Calculated properties

Task: estimate the transition-state theory on HSE06-D3(BJ)//r2SCAN+rVV10 result for the reaction Ru(tmm)(CO)3 → Ru(tmm)(CO)2* + CO (Ru(tmm)(CO)3 = tricarbonyl(trimethylenemethane)ruthenium) at a full inhibitor layer of benzotriazole (bound by benzotriazole + NH2* → C6H4N3* + NH3; 3.4 per nm²) on amorphous Si3N4 with 4.3 NH2 and 4.3 NH per nm² (1.16 nm² cell, gas at 10 Pa) (remark: not checked against measurements; from a constrained structure, not a true saddle; its edge-sharing tetrahedra may be unusually reactive; one patch of a glass that a learned potential made; the final products' energy is unknown; the slab has a lower form; with estimated vibrations).
Answer: log₁₀ of the net reaction rate per surface site (s⁻¹) at 150 °C, side reactions ignored -38.6, log₁₀ of the net reaction rate per surface site (s⁻¹) at 250 °C, side reactions ignored -31.3 and log₁₀ of the net reaction rate per surface site (s⁻¹) at 350 °C, side reactions ignored -26.3

Q: What does ωB97M-V//PBE0-D3(BJ) give for the gas-phase reaction Y(iBu)Cl2 → YCl2 + iBu (remark: not checked against measurements)?
A: The BDE at 298 K is 288.9 kJ/mol, the ΔG (298 K, 1 bar) is 235 kJ/mol, the ΔG (500 K, 1 bar) is 195 kJ/mol and the ΔG (700 K, 1 bar) is 156 kJ/mol.

Q: What does ωB97M-V//ωB97X-D3(BJ) give for the gas-phase ion-pair formation e⁻ + WH2Cl3 → WH2Cl2⁺ + Cl⁻ + e⁻ (remark: not checked against measurements; a structure keeps a stray imaginary mode)?
A: The thermochemical threshold at 0 K is 8.14 eV.

Task: estimate the PBE0-D3(BJ)//ωB97X-D3(BJ) result for the gas-phase dissociative ionization e⁻ + tBu-dad → (CH3)3CNCHCNC(CH3)3⁺ + H + 2 e⁻ (parent molecule: 1,4-di-tert-butyl-1,4-diazabutadiene).
Answer: thermochemical threshold at 0 K 9.52 eV

Q: What does r2SCAN-D4//ωB97X-D3(BJ) give for the ionizing collision of an electron with a free IrO4 molecule producing IrO3 + O⁺ + 2e (remark: not checked against measurements; the double hybrid and the other functionals disagree)?
A: The thermochemical threshold at 0 K is 16.70 eV.

Q: What does DD-PBE0 on HSE06 geometries give for a Fe_{Zr} center in baddeleyite (zirconium dioxide) (charge +2, spin 3, about C1 symmetry, nucleus: Zr with 7 O at 2.04 to 2.28 Å, 3.13 Å from the atom with the most spin)?
A: The integrated spin magnetization in the atom's Voronoi volume is 0.001 electrons.

Task: estimate the PBEsol result for vacancy-compensated Ba-doped Pca2₁ HfO2, Ba on 3.12% of cation sites and vacancies on 1.56% of O sites ((111) film at +3% biaxial strain, one quasi-random Hf31BaO63 cell, single domain, axis 1 the long one and 3 along the polarization as counted from fluorite) (remark: not checked against measurements; functionals disagree widely).
Answer: piezoelectric coefficient e33 -2.30 C/m²

Task: estimate the PBEsol result for an Al_{Zn} center in zincite (zinc(II) oxide) (charge +1).
Answer: interatomic separation r(Al-O) for the 4 O atoms closest to Al 1.80 angstrom and stretching force constant between aluminum and each of its 4 nearest oxygen atoms 10.9 eV/Å²

Task: estimate the HSE06 result for H on P's site in zinc-blende GaP (F-43m) (neutral, H relaxed off the site, like an interstitial beside a vacancy).
Answer: length of each of the 2 shortest H–Ga contacts, counting neighbors of H and of its unrelaxed position 1.85 angstrom, H–Ga bond-stretching force constant k (2 closest Ga among the neighbours of H and of its original site) 0.0 eV/Å², H–Ga distance (3rd to 4th nearest Ga among the neighbors of H and of its initial site) 3.04 angstrom and H–Ga stretching force constant for the 3rd to 4th nearest Ga among the neighbors of H and of its initial site 0.2 eV/Å²

Task: estimate the ωB97X-D3(BJ) result for gaseous SiCl2(NiPr2) (name: dichloro(diisopropylamido)silicon).
Answer: highest Hirshfeld atomic spin density on any Cl atom 0.12 and Hirshfeld spin population on the diisopropylamido ligand 0.17

Q: What does HSE06//r2SCAN+rVV10 give for the removal of one surface atom as GeBr4(g) on clean p(2×2)-reconstructed Ge(100) surface with asymmetric (buckled) dimers after uptake of 4.7 Br atoms/nm² (1.28 nm² cell) (remark: not checked against measurements; an upper bound)?
A: The lowest removal energy found among the sites, with any ligands supplied by the surface is 4.10 eV.

Task: estimate the rev-vdW-DF2 result for CH3CHCH on the (110) surface of tungsten (remark: some starts fell apart, so it may be short-lived).
Answer: shortest C-W distance (adsorbate C, surface W) 2.21 angstrom, shortest H-W distance (adsorbate H, surface W) 1.99 angstrom, maximum C–H bond distance in the adsorbate 1.17 angstrom and longest carbon-carbon bond length in the adsorbate 1.53 angstrom

Q: What does ωB97M-V/SMD//B3LYP-D4 give for the aqueous cleavage of the Si-H bond of Si(SiH3)2F-H (a cluster model of silicon) by water (3 further explicit waters, in pure water, associative path) (remark: this method missed its lab check; the change with temperature is unreliable)?
A: The Gibbs free energy barrier at 80 °C (largest rise from the reactants or any preceding minimum) is 84.3 kJ/mol, the lg(k/s⁻¹) per bond from Eyring theory in pure H2O at 80 °C is 0.4, the Gibbs free energy barrier at 160 °C (largest rise from the reactants or any preceding minimum) is 96.9 kJ/mol and the lg(k/s⁻¹) per bond from Eyring theory in pure H2O at 160 °C is 1.3.

Q: What does r2SCAN+rVV10 give for an isolated Ar atom on suspended monolayer h-BN with one B monovacancy (in its physisorption well)?
A: The distance from the centre plane of the sheet is 3.09 angstrom, the distance to the defect center projected onto the sheet plane is 1.89 angstrom, the Bader effective charge of Ar is 0.00 e, the shortest distance between the guest Ar and the B atoms of the sheet is 3.40 angstrom, the shortest distance between the guest Ar and the N atoms of the sheet is 3.51 angstrom and the maximal single-atom displacement in the host sheet is 0.13 angstrom.

Task: estimate the r2SCAN with semicore states result for an In atom (bonded to 5 O at 2.07 to 2.27 Å) in amorphous oxide with a metal composition of In:Ga:Zn = 3:1:1 (defect-free, quenched sample 2) (remark: such values missed their lab check, which had only other elements; a learned potential made the glass).
Answer: ¹¹⁵In nuclear quadrupole coupling constant (C_Q) 331 MHz

Q: What does PW6B95-D3(BJ)//ωB97X-D3(BJ) give for the gas-phase reaction Hf(CH3O)3Cp + Si(O)(OSiH3)2 → Hf(OSi(OSiH3)2(cyclo[CHCHCHCHCH]))(CH3O)3 (second reactant: a molecular model of a silanone, which is an Si=O; surface modeled: silica) (remark: not checked against measurements)?
A: The heat of reaction ΔH at 298 K is -243.8 kJ/mol.

Task: estimate the ωB97X-D3(BJ) result for gaseous CF3SH⁻ (doublet, in loosely held pieces, anion of: trifluoromethanethiol).
Answer: zero-point energy correction 0.579 eV, lowest harmonic wavenumber ν̃_min 22 cm-1 and highest harmonic frequency ω_max 3142 cm-1

Q: What does optB88-vdW//rev-vdW-DF2 give for CCCCC adsorbed on Mo(321) (remark: the same calculation in rev-vdW-DF2 missed its lab check)?
A: The formation energy referenced to gas-phase CH4 and H2 is 5.63 eV.

Task: estimate the ωB97M-V/SMD//B3LYP-D4 with 12 explicit outer waters and a learned potential's vibrations result for the aqueous conversion of [MnF(OH)(H2O)4] (octahedral, sextet) to [MnF(OH)(H2O)3] (trigonal bipyramidal, sextet) (balanced by liquid water) (remark: not checked against measurements; unsure by about 10 kJ/mol).
Answer: ΔG° at 25 °C 17.0 kJ/mol

Task: estimate the r2SCAN with semicore states result for an O atom (bonded to 2 In and 1 Zn at 1.92 to 2.05 Å) in a-InGaZnO4 at a low density of 5.24 g/cm³ (defect-free, quenched sample 1) (remark: such values missed their lab check; a learned potential made the glass; the sign means little, as η is near 1).
Answer: ¹⁷O quadrupolar coupling constant C_Q -5.25 MHz

Task: estimate the ωB97M-V/SMD//B3LYP-D4 with 12 explicit outer waters result for the reaction [Co(H2O)6]²⁺ + C2H3N4⁻ ⇌ [Co(C2H3N4)(H2O)5]⁺ + H2O in aqueous solution (ligand, in any protonation state: 3-amino-1,2,4-triazole) (remark: this method missed its lab check; the method's mean absolute error on like measurements is 1.8 log units).
Answer: log10 of the association constant at 25 °C 8.2 and standard reaction Gibbs energy at 25 °C -46.6 kJ/mol

Q: What does HSE06 give for nitrogen incorporated in place of oxygen in an amorphous In-Ga-O network (In-to-Ga ratio of 1 to 2) (at an O site originally bonded to Ga at 1.87 Å, Ga at 1.88 Å, Ga at 2.04 Å) (remark: a learned potential made the glass; not checked against measurements, and a related check on crystals missed; one site in one model)?
A: The reaction energy Er for occupying the vacant O site from ½N2 (charge state going from 0 to -1, electron chemical potential at the CBM, negative if downhill) is -0.79 eV and the reaction energy Er for occupying the vacant O site from ½N2 (charge state going from +2 to -1, electron chemical potential at the CBM, negative if downhill) is -0.51 eV.

Task: estimate the RPBE//rev-vdW-DF2 result for Ru(C2H5)Cp(CO)2 adsorbed on Ru(10-15) precovered with 8.9 NH per nm² (1.69 nm² cell) (remark: the same calculation in rev-vdW-DF2 missed its lab check on clean surfaces; it binds differently on the clean surface).
Answer: change in E_ads with respect to the pristine surface (positive = less strongly bound) 2.02 eV

Q: What does r2SCAN give for a C_{O} center in monoclinic hafnia (on the O site with 4 Hf neighbours at a mean 2.20 Å, net spin 1 μB at charge +1 and 0 μB at charge 0, in a metastable form at charge +1) (remark: one charge is never the lowest (negative U); the spin is unsure; the host also self-traps holes; such values missed their lab check)?
A: The emission linewidth at 0 K for hole capture by the 0 charge state is 0.51 eV.

Q: What does r2SCAN give for a suspended 0.57 nm diameter [111]-oriented nanowire of niobium metal (#229) (4 atoms per repeat) (remark: magnetic here, unlike the bulk, perhaps spuriously)?
A: The mean change in bond length after relaxation, relative to the as-cut structure is -4.6 % and the maximum internuclear distance across the wire is 4.1 angstrom.

Q: What does r2SCAN with HSE06 band edges + a hydrogenic model with r2SCAN's band mass give for an Al_{i} center in orthorhombic tantalum(V) nitride (remark: a lower state may be missing)?
A: The ε(3+/2+) − Ev is 2.24 eV, the Ec − ε(3+/2+) is 0.03 eV, the ε(2+/+) − Ev is 2.26 eV, the Ec − ε(2+/+) is 0.01 eV, the ε(+/0) − Ev is 2.27 eV and the donor ionization energy (+/0) is 0.00 eV.

Q: What does r2SCAN give for scandium-doped wurtzite GaN (8.33% of cation sites) ((0001) film at +1% biaxial strain, one quasi-random Ga44Sc4N48 cell) (remark: the same calculation in r2SCAN+rVV10 missed its lab check)?
A: The in-plane optical dielectric constant (perpendicular to c) is 5.56 and the electronic contribution-only relative permittivity ε∞,33, 3 ∥ c is 5.66.

Q: What does rev-vdW-DF2 give for the transition state for diffusion of O into the Si-terminated C54-TiSi2(111) surface (axes a < b < c, the most weakly bound atom of an adsorbed layer of 4.4 O atoms/nm² (3 per cell), with the others left on the surface, between its most stable site on the surface and that up to 2.15 Å deep) (remark: the clean surface is partly reconstructed)?
A: The smaller of the two oxygen normal-mode frequencies transverse to the reaction path with the host immobilized is 298 cm-1 and the frozen-host vibration frequency of the oxygen atom for the harder of its two modes transverse to the path is 664 cm-1.

Task: estimate the r2SCAN+rVV10 result for the reaction [C2H5O]* + Ru(tmm)(CO)3 → [C2H5O]Ru(tmm)(CO)2* + CO (Ru(tmm)(CO)3 = tricarbonyl(trimethylenemethane)ruthenium) at a full inhibitor layer of ethanol (bound by EtOH → C2H5O* + ½ H2; 4.2 per nm²), less one molecule per cell, on bare Pt(111) (1.67 nm² cell) (remark: not checked against measurements).
Answer: ΔE‡ relative to the separated reactants 0.93 eV, surface reaction barrier starting from the adsorbed state 1.71 eV, reaction energy with the products still adsorbed, referenced to the separated reactants 0.51 eV and ΔEr for non-interacting reactants going to non-interacting products 0.67 eV

Q: What does r2SCAN give for the (C_{S} + H_{i}) complex in 2H-tungsten disulphide (#194) (2H polytype, at the measured lattice, charge -1, C3v symmetry, local vibrational mode: the 3rd highest of 4)?
A: The harmonic vibrational frequency is 656 cm-1, the harmonic vibrational frequency of the deuterated defect (H → D) is 631 cm-1 and the harmonic LVM frequency (defect carbon as ¹³C instead of ¹²C) is 633 cm-1.

Task: estimate the PBEsol result for vacancy-compensated Sr-doped Pca2₁ HfO2, Sr on 3.12% of cation sites and vacancies on 1.56% of O sites ((001) film at +3% biaxial strain, one quasi-random Hf31SrO63 cell, uniform polarization reversal with oxygen crossing the cation planes, through Pbcm) (remark: not checked against measurements).
Answer: ΔEsw (switching barrier) 169.4 meV per formula unit, end-point energy difference of the switching path (final minus initial) at fixed dopant arrangement 0.0 meV per formula unit and spontaneous polarization Ps (half the switched charge along c) 72.5 μC/cm2

Task: estimate the PBEsol + non-self-consistent spin-orbit coupling on rescaled r2SCAN geometries result for a freestanding 3.04 nm (100) film of rhodium metal (#225) (16 atomic layers, 300 K, current along [011]) (remark: not checked against measurements).
Answer: ballistic conductance per width G/W at -0.2 eV relative to the Fermi level 65.2 G₀/nm, ballistic conductance per width G/W at -0.1 eV relative to the Fermi level 66.2 G₀/nm, ballistic conductance per width G/W at +0.1 eV relative to the Fermi level 67.0 G₀/nm and ballistic conductance per width G/W at +0.2 eV relative to the Fermi level 68.4 G₀/nm